DFT results

- the reaction Al(CH3)Cl2* → AlCl2* + CH3* on Mo(321): optB88-vdW//rev-vdW-DF2 (remark: this method puts whole depositions too far uphill) reaction energy (each species adsorbed separately) -0.48 eV
- amorphous Si3N4 with 4.3 NH2 and 4.3 NH per nm², reaction N-H* + Hf(MeCp)2Me2 → N-Hf(MeCp)2Me* + CH4 (Hf(MeCp)2Me2 = dimethylbis(methylcyclopentadienyl)hafnium) at a full inhibitor layer of acetic acid (bound by AcOH + NH2* → C2H3O2* + NH3; 4.3 per nm²), 1.16 nm² cell: r2SCAN+rVV10 (remark: not checked against measurements; a spectator ligand has slipped on or left its metal; its edge-sharing tetrahedra may be unusually reactive; one patch of a glass that a learned potential made; the slab has a lower form) reaction energy (from the separated reactants to the adsorbed products) 0.28 eV, reaction energy (from the separated reactants to the separated products) 0.08 eV
- TiN (100), bare, reaction MoO2Cl2 → MoO2Cl* + Cl* at a full inhibitor layer of acetylacetone (enol) (bound by Hacac → C5H7O2* + ½ H2; 3.4 per nm²), less one molecule per cell,, slab cell with a surface area of 1.78 nm²: rev-vdW-DF2//r2SCAN+rVV10 (remark: not checked against measurements) reaction energy (from the separated reactants to the adsorbed products) -2.82 eV
- Si* + NbF5* → SiF* + NbF4* on Si-terminated NbSi2(10-12): optB88-vdW//rev-vdW-DF2 (remark: this method puts whole depositions too far uphill) reaction energy (each species adsorbed separately) -0.90 eV
- the reaction BH3* + F* → BH2* + HF* on Ru(0001): r2SCAN+rVV10//rev-vdW-DF2 (remark: not checked against measurements) reaction energy (each species adsorbed separately) 1.00 eV
- elementary step CCHCHCCHO* + O* → CCHCHCCO* + OH* on Rh(211): optB88-vdW//rev-vdW-DF2 (remark: not checked against measurements) reaction energy (each species adsorbed separately) -0.14 eV
- SiH(CH3)2(a) → SiHCH3(a) + CH3(a) on the copper (111) surface: optB88-vdW//rev-vdW-DF2 (remark: not checked against measurements) reaction energy (each species adsorbed separately) 0.99 eV
- acac* → CH3CCHC(CH3)O* + O* on Co/Si-terminated CoSi(100), acac: acetylacetonate: RPBE//rev-vdW-DF2 (remark: not checked against measurements) reaction energy (each species adsorbed separately) 0.26 eV
- methylated a-SiO2 slab modeling SiOCH, bearing 2.8 Si-CH3 groups and 1.4 OH groups per nm², reaction O-H* + Ru(EtCp)(NC4H4) → O-Ru(EtCp)* + pyrrole (Ru(EtCp)(NC4H4) = (ethylcyclopentadienyl)(pyrrolyl)ruthenium) at a full inhibitor layer of bis(dimethylamino)dimethylsilane (bound by SiMe2(NMe2)2 + H* → SiC4H12N* + C2H7N; 0.7 per nm²), slab cell with a surface area of 1.45 nm²: rev-vdW-DF2//r2SCAN+rVV10 (remark: not checked against measurements; one patch of a glass that a learned potential made; the slab may have a lower form) reaction energy (from the separated reactants to the adsorbed products) 0.55 eV, reaction energy (from the separated reactants to the separated products) 1.34 eV
- non-crystalline SiBCN with 8 atom % H (represented by Si28B24N54C8H10), reaction B-N + HF → B-F + H-N of one molecule with one B-N bond, at one 1.44 Å bond picked for a low transition state, with the attacked B bonded to 3 N, and the leaving N to 1 H, 1 B and 1 Si at angles of 116° and 118° to the bond: r2SCAN on r2SCAN+rVV10 geometries (remark: the same calculation in r2SCAN+rVV10 missed its lab check on reaction energies; the glass is a bond-switching model; this glass's gap and easiest reactions may be those of defects; the attacked bond doesn't fully break) reaction energy (from the free gas and the empty glass, negative if favourable) -0.90 eV
- Co(CH2CHCH2)(CO)2(a) → Co(CO)2(a) + CH2CHCH2(a) on the cobalt (0001) surface: rev-vdW-DF2 (remark: this method puts whole depositions too far uphill) reaction energy (each species adsorbed separately) -0.18 eV
- reaction Ni(CH2CCH2)* → Ni* + CH2CCH2* on Ni-terminated δ-Ni2Si(100) (axes b < a < c): r2SCAN+rVV10//rev-vdW-DF2 (remark: this method puts whole depositions too far uphill) reaction energy (each species adsorbed separately) 0.27 eV
- H-terminated Si(100)-(2×1), one H per surface dimer atom, reaction SiH3(NSi2H6) → SiH3* + NSi2H6* (opening one of the surface's Si-Si bonds), slab cell with a surface area of 1.18 nm²: r2SCAN+rVV10 (remark: not checked against measurements) reaction energy (from the separated reactants to the adsorbed products) -0.06 eV
- bare W(110), reaction PC4H11O3* → PC4H10O2* + HO* at a full inhibitor layer of butylphosphonic acid (bound by BuPO3H2 → PC4H10O3* + ½ H2; 5.4 per nm²), 1.48 nm² cell: RPBE//r2SCAN+rVV10 (remark: r2SCAN+rVV10 missed its lab check on layers' densities and losses; other bonds change too; the initial surface has a lower form; the products may lie far above their lowest places) reaction energy (to the adsorbed products) 0.29 eV
- amorphous Al2O3 surface with an OH density of 7.2 nm⁻², reaction OH* + Hthd → thd* + H2O (Hthd = 2,2,6,6-tetramethyl-3,5-heptanedione (enol)), slab cell with a surface area of 2.22 nm²: rev-vdW-DF2//r2SCAN+rVV10 (remark: not checked against measurements; one patch of a glass that a learned potential made; the slab has a lower form) reaction energy (from the separated reactants to the adsorbed products) -1.06 eV, reaction energy (from the separated reactants to the separated products) -0.39 eV, desorption energy of the gaseous product 0.66 eV
- amorphous HfO2 surface with an OH density of 6.7 nm⁻², reaction O-H* + Hf(NMe2)4 → O-Hf(NMe2)3* + HNMe2 (Hf(NMe2)4 = tetrakis(dimethylamido)hafnium) at a full inhibitor layer of methanesulfonic acid (bound by MeSO3H + OH* → CH3SO3* + H2O; 4.2 per nm²), slab cell with a surface area of 1.19 nm²: ωB97M-V//r2SCAN+rVV10 (remark: not checked against measurements; a surface atom is drawn up, over an unknown barrier; one patch of a glass that a learned potential made; other bonds change too) reaction energy (from the separated reactants to the adsorbed products) -1.32 eV, reaction energy (from the separated reactants to the separated products) -0.43 eV
- reaction HiPr-amd* → iPr-amd* + H* on Ni/Si-terminated NiSi(111), HiPr-amd: N,N'-diisopropylacetamidine, iPr-amd: N,N'-diisopropylacetamidinate: rev-vdW-DF2 (remark: not checked against measurements) reaction energy (each species adsorbed separately) -0.37 eV
- surface reaction H2O* + F* → HF* + OH* on the Si-terminated (112) surface of tetragonal WSi2: optB88-vdW//rev-vdW-DF2 (remark: not checked against measurements) reaction energy (each species adsorbed separately) 0.54 eV
- reaction Ni(dmap)2* + H* → Ni(dmap)* + Hdmap* on Si-terminated NiSi2(111), Hdmap: 1-dimethylamino-2-propanol, dmap: 1-dimethylamino-2-propoxide: rev-vdW-DF2 (remark: this method puts whole depositions too far uphill) reaction energy (each species adsorbed separately) -2.37 eV
- the reaction SiH2N(CH3)2* → SiHN(CH3)2* + H* on Si-terminated CoSi2(111): optB88-vdW//rev-vdW-DF2 (remark: not checked against measurements) reaction energy (each species adsorbed separately) 0.11 eV
- surface reaction AlCl_ad → Al_ad + Cl_ad on the Al termination of Al3Ti(110): optB88-vdW//rev-vdW-DF2 (remark: this method puts whole depositions too far uphill) reaction energy (each species adsorbed separately) 0.28 eV
- the reaction Ir(C2H4)* → Ir* + C2H4* on Ir(111) precovered with 9.7 Zn per nm², 1.03 nm² cell: rev-vdW-DF2 (remark: this method puts whole depositions too far uphill) reaction energy (each species adsorbed separately) 0.96 eV
- dissociation of adsorbed CH3OH into adsorbed CH2OH and an adsorbed H atom on Al-terminated γ-TiAl(110): rev-vdW-DF2 (remark: not checked against measurements) reaction energy (each species adsorbed separately) 0.06 eV
- acac* + O* → CH3C(O)CHC(CH2)O* + OH* on the Ni(111) surface, acac: acetylacetonate: optB88-vdW//rev-vdW-DF2 (remark: not checked against measurements) reaction energy (each species adsorbed separately) 0.19 eV
- scission of chemisorbed CH2CCCCH2 into adsorbed CH2CC and adsorbed CH2C on CsCl-type RuSi(110) with Ru/Si termination: rev-vdW-DF2 (remark: not checked against measurements) reaction energy (each species adsorbed separately) -0.22 eV
- six-coordinate site of α-AlF3(01-12), ligand transfer F* + Si(CH3)4 → CH3* + SiF(CH3)3, which hands CH3 to a top Al atom (originally bonded to 6 F), A = 1.92 nm² per surface cell: RPBE//r2SCAN+rVV10 (remark: not checked against measurements; the product has a lower form) reaction energy (from the separated reactants to the separated products) 2.09 eV, desorption energy of the gaseous product 0.39 eV
- Nb2O5 (amorphous), reaction Nb-O + H2O → Nb-OH + H-O of one molecule with one Nb-O bond, scission of a representative 1.91 Å bond, with 5 O around the attacked niobium and 2 Nb subtending 151° at the leaving oxygen: PBE0-D3(BJ) on r2SCAN+rVV10 geometries (remark: the same calculation in r2SCAN+rVV10 missed its lab check on reaction energies; a learned potential made the glass; other bonds change too; the search is unsure in glasses with a metal; the attacked bond doesn't fully break) reaction energy (from the free gas and the empty glass, negative if favourable) -0.27 eV
- amorphous Si2N2O with 1.7 NH2, 3.4 OH and 3.4 NH per nm², reaction O-H* + SiMe3(NMe2) → O-SiMe3* + HNMe2 (SiMe3(NMe2) = (dimethylamino)trimethylsilane), 1.18 nm² cell: r2SCAN+rVV10 (remark: not checked against measurements; its edge-sharing tetrahedra may be unusually reactive; one patch of a glass that a learned potential made; the slab has a lower form) reaction energy (from the separated reactants to the adsorbed products) -1.32 eV, reaction energy (from the separated reactants to the separated products) -0.96 eV, desorption energy of the gaseous product 0.36 eV
- Ni(CH2CHCH2)* → Ni(CH2CHCH)* + H* on Al-precovered Al/Ni-terminated NiAl(110) (12.8 Al/nm²), lateral cell area: 0.94 nm²: r2SCAN+rVV10//rev-vdW-DF2 (remark: this method puts whole depositions too far uphill) reaction energy (each species adsorbed separately) 0.61 eV
- H-covered Si(001)-2×1, with its top three layers of Ge, reaction H* + H* → H2(g) (recombinative desorption) at neighbouring atoms of two dimers in one row (Ge-H and Ge-H), lateral cell area of 2.36 nm²: RPBE//r2SCAN+rVV10 (remark: not checked against measurements) reaction energy (to the separated products) 1.09 eV, reaction energy (to the adsorbed products, before desorption) 1.38 eV, desorption energy of the gaseous product -0.29 eV
- reaction hfac* → CF3C(O)CC(CF3)O* + H* on Al-terminated θ-CuAl2(001), hfac: hexafluoroacetylacetonate: r2SCAN+rVV10//rev-vdW-DF2 (remark: not checked against measurements; the surface itself rearranges) reaction energy (each species adsorbed separately) 0.96 eV